Simulation summary

Formula & Symmetry & Method & B p partial density of states at the Fermi level [per eV per atom of any kind] \\
\hline
V$_3$Ta$_2$B$_6$ & Cmmm & r2SCAN & 0.0291 \\